{"formula": "Sr2BaPBi", "sg": "P4/mmm, no. 123", "xc": "PET-MAD-S 1.6 (machine-learned potential)", "single-crystal elastic constant C44 [GPa]": 14.11, "Hill-averaged Poisson ratio": 0.201, "aggregate compressional wave velocity V_P [km/s]": 3.596, "transverse elastic wave velocity in the polycrystal [km/s]": 2.200, "θ_D from elastic constants [K]": 210.4}
{"formula": "MgCo6GaC2", "sg": "Fm-3m, no. 225", "case": "spins ferromagnetic", "xc": "WC", "magnetization M [μ_B/atom]": 0.1}
{"formula": "Sc5Co4Pd", "sg": "P4/mmm, no. 123", "case": "-3% biaxial strain in the (001) plane", "xc": "r2SCAN", "electronic DOS in a window of about ±0.2 eV centered on the Fermi energy [states/eV per atom]": 0.337, "⟨σ_∥⟩ (tension positive) [GPa]": -7.239}
{"formula": "Sr4GeSeI2", "sg": "P2/m", "xc": "PET-OMAD-S (machine-learned potential)", "formation enthalpy [eV/atom]": -1.4}
{"formula": "KSc2NbO6", "sg": "R3, no. 146", "xc": "r2SCAN", "atomic volume [Å³/atom]": 13}
{"formula": "Mg2CdZnO4", "sg": "P3m1", "case": "-1.2% biaxial strain in the (0001) plane", "xc": "HISS", "m_e* [mₑ]": 0.42}
{"formula": "Na2AgTlF6", "sg": "R3", "case": "-1% biaxial strain in the (11-20) plane", "xc": "r2SCAN", "m_e* [mₑ]": 0.61}
{"formula": "Pd6AgAl2", "sg": "Fmmm", "xc": "MACE-MPA-0 (machine-learned potential)", "frequency of the lowest Γ-point optical mode (negative values denote imaginary frequencies) [cm⁻¹]": 64.69}
{"formula": "ordered Sr2Zn0.5Cd0.5Si2OS6", "sg": "P-4, no. 81", "xc": "MACE-MPA-0 (machine-learned potential)", "remark": "without LO-TO splitting", "ω_max(Γ) [cm⁻¹]": 862}
{"formula": "ordered Sn0.8Ge0.2Te", "sg": "I4/mmm, no. 139", "xc": "PBEsol", "atomic volume [Å³/atom]": 30}
{"formula": "KNaZn3O4", "sg": "Cm, no. 8", "xc": "PBEsol", "m_e* [mₑ]": 0.25}
{"formula": "TiNiCu2", "sg": "F-43m, no. 216", "xc": "LDA", "electronic DOS in a window of about ±0.2 eV centered on the Fermi energy [states/eV per atom]": 0.874, "⟨v_F⟩ [10⁵ m/s]": 3.300}
{"formula": "Pb2CdBi2", "sg": "I4/mmm, no. 139", "xc": "LDA", "calculated band gap E_g [eV]": 0.0}
{"formula": "MgAu2Al", "sg": "Fm-3m, no. 225", "xc": "LDA", "electronic DOS in a window of about ±0.2 eV centered on the Fermi energy [states/eV per atom]": 0.254}
{"formula": "Ti4MoSi3", "sg": "Cmmm", "xc": "PET-OMAD-S (machine-learned potential)", "frequency of the lowest Γ-point optical mode (negative values denote imaginary frequencies) [cm⁻¹]": 90.91}
{"formula": "Hg2CdTe3", "sg": "P-3m1, no. 164", "xc": "HISS", "remark": "without LO-TO splitting", "ω_max(Γ) [cm⁻¹]": 112}
{"formula": "beta-gallium(II) sulfide", "case": "+1.5% uniaxial strain along [11-20]", "xc": "MS1", "hole effective mass (harmonic mean over directions) [mₑ]": 0.559}
{"formula": "AgCo2Cu2Al5", "sg": "C2/m, no. 12", "xc": "MACE-MPA-0 (machine-learned potential)", "atomic volume [Å³/atom]": 14}
{"formula": "Sc2Si4O11", "sg": "P-1", "case": "+1.6% uniaxial strain along [100]", "xc": "r2SCAN+rVV10", "remark": "doubtful", "hole effective mass (harmonic mean over directions) [mₑ]": 5.761}
{"formula": "KRuBi2O6", "sg": "R3, no. 146", "case": "-2.4% biaxial strain in the (0001) plane", "xc": "PBEsol", "lattice parameter a [angstrom]": 5.628, "lattice parameter c [angstrom]": 16.13, "density [g/cm³]": 7.365, "mean nearest-neighbour (NN) spacing [angstrom]": 2.069, "minimum distance from Bi to its nearest neighbors [angstrom]": 2.190, "distance from bismuth to the furthest atom in its first coordination sphere [angstrom]": 2.491}
{"formula": "C6FI2N3O6", "sg": "C2", "case": "at 0.5 GPa", "xc": "HISS", "calculated band gap E_g [eV]": 3.4}
{"formula": "Si2SbTe2Se", "sg": "Pm, no. 6", "xc": "HSE06", "calculated band gap E_g [eV]": 0.0}
{"formula": "dipotassium oxide (K2O)", "sg": "R-3m, no. 166", "xc": "rev-vdW-DF2", "frequency of the lowest Γ-point optical mode (negative values denote imaginary frequencies) [cm⁻¹]": 60.06}
{"formula": "IrAlO4", "sg": "Pmmm", "case": "Pmmm order with 50% unlike pairs", "xc": "MACE-MPA-0 (machine-learned potential)", "compression modulus [GPa]": 186}
{"formula": "Zr5CdPb3", "sg": "P6_3/mcm, no. 193", "xc": "WC", "electronic DOS in a window of about ±0.4 eV centered on the Fermi energy [states/eV per atom]": 0.789}
{"formula": "Ru3Sn4", "sg": "R-3m, no. 166", "xc": "SevenNet-l3i5 (machine-learned potential)", "formation enthalpy [eV/atom]": -0.1}
{"formula": "CrPd3", "sg": "I4/mmm, no. 139", "case": "-1.6% biaxial strain in the (001) plane", "xc": "rMS-RPBEl", "calculated band gap E_g [eV]": 0.0}
{"formula": "Cu6GeWSe8", "sg": "F-43m, no. 216", "xc": "PET-OMAD-S (machine-learned potential)", "aggregate compressional wave velocity V_P [km/s]": 3.558, "transverse elastic wave velocity in the polycrystal [km/s]": 1.740, "θ_D from elastic constants [K]": 210.8}
{"formula": "In2BAl2P5", "sg": "I-4m2, no. 119", "xc": "PBEsol", "single-crystal elastic constant C13 [GPa]": 65.87, "single-crystal elastic constant C33 [GPa]": 142.6, "single-crystal elastic constant C44 [GPa]": 53.41, "Hill-averaged Poisson ratio": 0.288, "Vickers hardness H_V from an empirical formula [GPa]": 6.418, "aggregate compressional wave velocity V_P [km/s]": 6.221}
{"formula": "Co4Ni4N", "sg": "I4/mmm, no. 139", "case": "+2.4% uniaxial strain along [001]", "xc": "MS1", "electronic DOS in a window of about ±0.2 eV centered on the Fermi energy [states/eV per atom]": 0.608, "spin polarisation of the electronic states near the Fermi level [%]": -51.85, "maximum local spin moment [μ_B]": 1.703}
{"formula": "V6WSi", "sg": "Pm-3, no. 200", "xc": "HSE06", "remark": "without LO-TO splitting", "ω_max(Γ) [cm⁻¹]": 318}
{"formula": "Ca3Ga2O6", "sg": "I4/mmm", "case": "-1% uniaxial strain along [100]", "xc": "PBEsol", "median optical excitation energy [eV]": 8.170, "energy difference ΔE with respect to the unstrained lattice [meV per atom]": 0.094, "uniaxial tensile stress (negative in compression) [GPa]": -0.234}